Calculated properties

1. HN(CH3)2 adsorbed on Mo/Si-terminated tetragonal MoSi2(110): detailed balance with unit sticking on r²SCAN+rVV10//rev-vdW-DF2 (remark: the same calculation in rev-vdW-DF2 missed its lab check on binding energies) log10 of the thermal desorption rate constant k_des in s⁻¹ at 200 °C 2.9, log10 of the thermal desorption rate constant k_des in s⁻¹ at 300 °C 5.3, log10 of the thermal desorption rate constant k_des in s⁻¹ at 400 °C 7.0
2. gaseous MoSF, name: fluorosulfidomolybdenum: r²SCAN-D4//ωB97X-D3(BJ) (remark: not checked against measurements; a ground state's spin is unsure) EA_ad 1.66 eV, first VDE of the corresponding monoanion 1.82 eV
3. layered hexagonal Al₀.₈₃Sc₀.₁₇N doped with 8.33 cat% Lu, held flat, stress-free, one quasi-random Al36Sc8Lu4N48 cell: HSE06 on r²SCAN+rVV10 geometries (remark: this method missed its lab check) computed VBM–CBM gap (counting any defect levels) 3.07 eV
4. In-Ga-Zn oxide (amorphous, 1:1:2 metal atomic ratio), O atom (bonded to 2 In and 2 Zn; 2.79 Å from the defect) at interstitial H (charge -1; as a hydroxyl; nearest metals Zn at 2.4 Å, Zn at 2.5 Å, In at 2.7 Å, Zn at 2.8 Å and Zn at 3.3 Å): DFT-r2SCAN (remark: such values missed their lab check; a learned potential made the glass; metals trap two of the electrons, and in HSE06 such forms are almost never as stable as charge +1; includes a lasting rearrangement of the glass) C_Q(¹⁷O) 1.64 MHz, electric field gradient asymmetry parameter 0.41
5. gaseous ZrCl3(dmae), dmae: 2-dimethylaminoethoxo: PBE0-D3(BJ) permanent dipole moment 6.98 D, E(HOMO) -8.40 eV, computed HOMO-LUMO separation 6.67 eV, zero point energy 393.5 kJ/mol, standard-state entropy at 298 K 487 J/(mol K), harmonic wavenumber of the most intense infrared absorption 1145 cm^-1
6. unsupported (100) nanosheet comprising 6 cationic layers of orthorhombic Pbcn-Hf₀.₅Zr₀.₅O₂, indexed on a 4.9 × 5.7 × 5.2 Å cell, Hf and Zr in alternate planes, at -1.5% biaxial strain, bare: HSE06 on r²SCAN+rVV10 geometries (remark: not checked against measurements; it may have no barrier to the lower form; only metastable; the k-mesh can miss a band edge) ionization energy of the surface with the higher vacuum level 8.47 eV, ionization energy (IE) on the side with the lower vacuum energy 7.99 eV, depth of the conduction band minimum below the higher of the two surface vacuum levels 3.34 eV, χ (surface with lower E_vac) 2.86 eV, computed VBM–CBM gap (counting any surface states) 5.13 eV
7. bare cubic TaN(100), distorted, reaction Ru(dmpd)2 → C14H21Ru* + H* (by C-H scission, on the surface's metal atoms; Ru(dmpd)2 = bis(2,4-dimethylpentadienyl)ruthenium), 1.54 nm² cell: rev-vdW-DF2//r²SCAN+rVV10 (remark: r2SCAN+rVV10 missed its lab check on barriers; its electronic state is in doubt; other bonds change too; the ideal slab's distortion is peculiar to this cell) transition-state energy relative to the separated reactants -3.32 eV
8. H₂SO₄ attack on a WO₂(OH)-OWO₂OH cluster representing WO₃ with W–O bond rupture in aqueous medium, 3 further explicit waters, etchant at 1 mol/L, its parts already together, a path on which the metal first binds the new group: ωB97M-V/SMD//B3LYP-D4 (remark: this method missed its lab check; includes the metal's uptake of water; the metal may hold too few waters; forms with a further bridge, which can be much lower, were left out) free energy of the pre-reaction complex with respect to the isolated reactants at 25 °C 0.1 kJ/mol, activation free energy from the separated reactants to the first transition state (W–O bond formation) at 25 °C 11.7 kJ/mol, ΔG for forming the first intermediate, with the bond unbroken and a new non-water ligand on the metal, from the separate reactants at 25 °C -25.0 kJ/mol, ΔG‡(TS2) with respect to the separated reactants for W–O bond formation at 25 °C -1.1 kJ/mol, ΔG of the second intermediate vs. separated reactants (bond intact, new ligand other than H2O on the metal, 25 °C) -15.8 kJ/mol, Gibbs free energy of TS3 (W-O bond cleavage) relative to the separated reactants at 25 °C 25.0 kJ/mol
9. polar orthorhombic Hf₀.₅Zr₀.₅O₂ (space group Pca2_1) with 12.5% of the cations replaced by Y and 12.5% by Nb, stress-free, one quasi-random Hf12Zr12Y4Nb4O64 cell, uniform polarization reversal with oxygen crossing the cation planes, through Pbcm: HSE06 on r²SCAN+rVV10 geometries (remark: not checked against measurements) polarization reversal barrier 156.3 meV per formula unit
10. beta-silicon nitride in P6₃/m, B dopant on a Si site, net spin 1 μB at charge 0 and 0 μB at charge -1: DD-r²SCAN (remark: from an extrapolated curve; such barriers missed their lab check, and real ones can be far lower) classical thermal barrier for hole capture from the 1D configuration-coordinate model, starting charge state -1 0.11 eV
11. a-SiO₂ with a surface OH coverage of 4.1 per nm², reaction O-H* + HfCp2Cl2 → O-Hf(C5H5)Cl2* + CpH (HfCp2Cl2 = dichlorobis(cyclopentadienyl)hafnium), 1.45 nm² cell, gas at 10 Pa: transition-state theory on HSE06-D3(BJ)//r²SCAN+rVV10 (remark: r2SCAN+rVV10 missed its lab check on sticking probabilities; a higher saddle may lie on the way; one patch of a glass that a learned potential made; the adsorbed and transition states count from slightly different forms of the surface; the slab has a lower form; with estimated vibrations) lg(k/s⁻¹) for the reaction starting from the adsorbed state, 250 °C -3.1
12. monoclinic hafnium oxide, O-site vacancy adjacent to a Zr dopant on a Hf site, on the O site with 3 Hf neighbours at a mean 2.08 Å, net spin 1 μB at charge +1 and 0 μB at charge 0, in a metastable form at charge 0: HISS (remark: such values missed their lab check) energy released on relaxing charge state +1 from the equilibrium geometry of charge state 0 to its own 1.10 eV, dimensionless Huang–Rhys coupling constant S for the defect relaxing in charge state +1 from its charge 0 geometry 34, effective mode energy in charge state +1, one-dimensional +1/0 configuration coordinate 27 meV, energy released on relaxing charge state 0 from the equilibrium geometry of charge state +1 to its own 1.03 eV, dimensionless Huang–Rhys coupling constant S for the defect relaxing in charge state 0 from its charge +1 geometry 32, effective mode energy in charge state 0, one-dimensional +1/0 configuration coordinate 26 meV
13. a-InZnO (In:Zn = 1:1), Zn atom (bonded to 4 O; 3.53 Å from the defect) at an O vacancy holding two H (charge +2; as one H on metal and a hydroxyl; the missing O was bonded to 2 In and 1 Zn; nearest metals Zn at 1.9 Å, In at 2.0 Å, In at 2.3 Å, In at 3.2 Å and In at 3.4 Å): DFT-r2SCAN (remark: such values missed their lab check; a learned potential made the glass) nuclear quadrupole coupling constant C_Q of ⁶⁷Zn -30.3 MHz, electric field gradient asymmetry parameter 0.31
14. gaseous GeF2(NH2)⁺, singlet, cation of: amidodifluorogermanium: ωB97X-D3(BJ) zero-point vibrational energy 0.849 eV, harmonic wavenumber of the lowest-frequency vibration 191 cm^-1, harmonic wavenumber of the highest-frequency mode 3665 cm^-1
15. inward migration of oxygen at the Al/Rh-terminated (110) surface of RhAl, the most weakly bound atom of an adsorbed layer of 5.3 O atoms/nm² (4 per cell), with the others left on the surface, from its most stable site on the surface to that up to 2.15 Å deep: r²SCAN+rVV10 + harmonic transition-state theory on rescaled rev-vdW-DF2 geometries and vibrations (remark: not checked against measurements) lg(k/s⁻¹) at 200 °C -13.5, lg(k/s⁻¹) at 300 °C -8.9, lg(k/s⁻¹) at 400 °C -5.7
16. amorphous In-Zn oxide (In:Zn = 1:5), Zn atom (bonded to 4 O; 3.90 Å from the defect) (the lower in shift of 2 such) at interstitial H (charge -1; as H on metal; nearest metals Zn at 1.6 Å, Zn at 1.7 Å, Zn at 2.4 Å, Zn at 2.6 Å and Zn at 3.1 Å): DFT-r2SCAN (remark: not checked against measurements; a learned potential made the glass; usually not the lowest form at this charge; without the cell's charged background, about 0.2 eV higher per unit of positive charge; with the core hole its sign may differ) Zn 1s binding energy shift without final-state effects, relative to the Zn average in the defect-free film -0.10 eV, Zn 1s binding energy shift in the initial-state approximation, relative to the same atom without the defect -0.17 eV
17. amorphous InGaZnO₄ generated with a cooling rate of 3 K/ps, O atom (neighbours In at 2.06 Å (which has 6 O), In at 2.07 Å (5 O), In at 2.09 Å (5 O)), defect-free, quenched sample 2, 1 eV broadening, energy scale calibrated to ZnO's measured peak: r²SCAN with a full core hole (remark: not checked against measurements; a learned potential made the glass) O K-edge XAS peak cross-section (1st of 5 peaks) 0.75 Mb, peak absorption cross section at the oxygen K edge (2nd peak out of 5) 0.88 Mb, O K-edge XANES peak cross-section (peak 3 of 5) 0.90 Mb, O K-edge XAS peak cross-section (peak 4 of 5) 0.47 Mb, O K-edge XAS peak cross-section (peak 5 of 5) 0.37 Mb
18. a-InGaO (In:Ga = 3:1), Ga atom (bonded to 4 O; 3.22 Å from the defect) at interstitial H (charge -1; as H on metal; nearest metals In at 1.7 Å, Ga at 2.3 Å, In at 3.0 Å, Ga at 3.2 Å and Ga at 3.2 Å): DFT-r2SCAN (remark: not checked against measurements; a learned potential made the glass; the structure isn't a minimum in HSE06; usually not the lowest form at this charge; includes a lasting rearrangement of the glass; without the cell's charged background, about 0.2 eV higher per unit of positive charge; with the core hole its sign may differ) Ga 1s binding energy shift without final-state effects, relative to the Ga average in the defect-free film 0.29 eV, Ga 1s binding energy shift in the initial-state approximation, relative to the same atom without the defect -0.27 eV
19. post-reactive complex for MoO₂Br₂ + Al(C₂H₅)₃ → MoO₂(C₂H₅)Br + Al(C₂H₅)₂Br (ligand exchange, gas phase), singlet: ωB97X-D3(BJ) molar entropy at 298 K and 1 bar referenced to the isolated reactants -198.7 J/(mol K), oxygen–aluminum interatomic distance for the additional bond joining the reactants 1.88 angstrom, O–Al Mayer BO (additional inter-reactant bond) 0.59, Σq_Hirshfeld (atoms of reactant 1) -0.04 e
20. isolated neutral Ar–Os atom pair, lowest electronic state found: scalar-relativistic r²SCAN energy difference ΔE between the second-lowest and lowest electronic configurations found at a separation of 2.2 Å 0.23 eV, energy difference ΔE between the second-lowest and lowest electronic configurations found at a separation of 2.4 Å 0.21 eV, energy difference ΔE between the second-lowest and lowest electronic configurations found at a separation of 2.6 Å 0.20 eV, energy difference ΔE between the second-lowest and lowest electronic configurations found at a separation of 2.8 Å 0.20 eV, energy difference ΔE between the second-lowest and lowest electronic configurations found at a separation of 3 Å 0.17 eV, energy difference ΔE between the second-lowest and lowest electronic configurations found at a separation of 3.25 Å 0.09 eV
21. gas-phase reaction Al(N(CH3)2)Cl2 → AlHCl2 + CH3NCH2: PBE0-D3(BJ) (remark: the same calculation in ωB97M-V missed its lab check on main-group barriers; the saddle lies below the separated products) one-step enthalpy of activation, 298 K 158.8 kJ/mol, one-step entropy of activation (298 K, 1 bar) 5 J/(mol K)
22. a-InGaO (In:Ga = 1:5), O atom (bonded to 3 Ga; 2.91 Å from the defect) at interstitial H (charge -1; as a hydroxyl; nearest metals Ga at 2.4 Å, Ga at 2.7 Å, In at 2.7 Å, Ga at 2.9 Å and Ga at 3.6 Å): LAK on r²SCAN geometries (remark: such values missed their lab check; a learned potential made the glass; metals trap two of the electrons, and in HSE06 such forms are almost never as stable as charge +1; includes a lasting rearrangement of the glass) C_Q(¹⁷O) 4.24 MHz
23. reaction Ti(CH3C(CH3)O)* → Ti* + CH3C(CH3)O* on Si-terminated C54-TiSi2(111): harmonic transition-state theory on optB88-vdW//rev-vdW-DF2 (remark: the same calculation in rev-vdW-DF2 missed its lab check on barriers; the barrier may be too low, as DFT didn't follow the whole path) log10 of the rate constant of the forward reaction in s⁻¹ at 200 °C -3.6, log10 of the rate constant of the forward reaction in s⁻¹ at 300 °C -0.8, log10 of the rate constant of the forward reaction in s⁻¹ at 400 °C 1.1, log10 of the reverse rate constant in s⁻¹ at 300 °C, per site at unit coverages 7.0
24. clean W(110), reaction MoO2Cl2 → MoO2Cl* + Cl* at a full inhibitor layer of acetic acid (bound by AcOH → C2H3O2* + ½ H2; 7.4 per nm²), 1.48 nm² cell, gas at 10 Pa: transition-state theory on rev-vdW-DF2//r²SCAN+rVV10 (remark: not checked against measurements; from a constrained structure, not a true saddle; the adsorbed precursor is ionized, so this holds only at about one per cell; the inhibitors move aside, over an unknown barrier; the product can fall back, so it assumes a further step that takes 1 s; with estimated vibrations) common logarithm of the net per-site reaction rate in s⁻¹ at 250 °C, competition from other reactions ignored -21.0, common logarithm of the net per-site reaction rate in s⁻¹ at 400 °C, competition from other reactions ignored -19.5, common logarithm of the net per-site reaction rate in s⁻¹ at 550 °C, competition from other reactions ignored -18.5